DFT results

With RPBE//r2SCAN+rVV10, we obtain for the reaction SiPh(OMe)3 → C9H13O3Si* + H* (by C-H scission; SiPh(OMe)3 = trimethoxy(phenyl)silane) on clean tungsten (110) surface (1.13 nm² cell) (remark: not checked against measurements) a ΔE_rxn (separated reactants → adsorbed products) of -1.25 eV.
With RPBE at r2SCAN's lattice, we obtain for the silicon-bismuth pair (Si_{i}–Bi_{Si}) in diamond cubic Si in Fd-3m, No. 227 (charge 0, Cs symmetry, atom: the defect's Si, with 4 Si and 1 Bi as neighbours) (remark: further local modes may be missing) a highest local vibrational mode (LVM) frequency with only this atom allowed to move (64-site supercell, single-k-point sampling) of 361 cm-1.
With HSE06 on r2SCAN geometries, we obtain for 1/3[-12-10](10-10) slip in ZnO in P63mc, No. 186 (between atomic planes 1.83 Å apart, under 3% compressive strain along the plane's normal, counting the work against that constant stress) (remark: not checked against measurements) an unstable stacking fault energy γ_usf with relaxation only normal to the slip plane of 1256 mJ/m².
With r2SCAN + Boltzmann transport with a constant mean free path, we obtain for Au3Ca5 in I4/mcm, No. 140 (r2SCAN structure) (remark: not checked against measurements) a three-axis average of the transverse orbital MR at a field-mean free path product of 100 T nm of 6.4 %, a three-axis average of the transverse orbital MR at a field-mean free path product of 1000 T nm of 110 %, an orbital magnetoresistance with field parallel to current (average of three axes, B times mean free path = 100 T nm) of 3.4 % and an orbital magnetoresistance with field parallel to current (average of three axes, B times mean free path = 1000 T nm) of 41 %.
Calculations on the gas-phase fragmentation of Mg(O2CH) into atomic magnesium and O2CH with r2SCAN-D4//ωB97X-D3(BJ) (remark: not checked against measurements) yield a ΔE_diss(0 K) of 3.70 eV.
With LAK on r2SCAN geometries, we obtain for an O atom (bonded to 1 In, 1 Ga and 2 Zn; 3.22 Å from the defect) at an O vacancy (charge 0; the missing O was bonded to 2 In and 1 Ga; nearest metals In at 1.5 Å, In at 2.0 Å, Ga at 2.9 Å, Ga at 3.2 Å and In at 3.2 Å) in reduced-density amorphous InGaZnO4 (ρ = 5.53 g cm⁻³) (remark: such values missed their lab check; a learned potential made the glass) a ¹⁷O C_Q of -2.69 MHz.
Calculations on gaseous Si(OH)3(SCH2CH3) with ωB97X-D3(BJ) yield a μ_tot of 0.67 D.
With r2SCAN ΔSCF on r2SCAN+rVV10 geometries, we obtain for a Cl atom (bonded to Zr, and to Al of the surface; Cl-Zr 2.58 Å, Cl-surface Al 2.29 Å) of intact adsorbed ZrCl4 on clean α-Al2O3(0001) slab (coverage 0.73 per nm²) (remark: not checked against measurements) a chemical shift ΔEb of the chlorine 2p3/2 binding energy relative to chlorine bonded to zirconium in ZrCl4 vapour of -0.91 eV, a Cl 2p3/2 initial-state shift vs. Zr-bound Cl in ZrCl4(g) of -0.14 eV and a screening contribution to the Cl 2p3/2 binding energy shift with respect to Cl bound to Zr in gaseous ZrCl4 of -0.77 eV.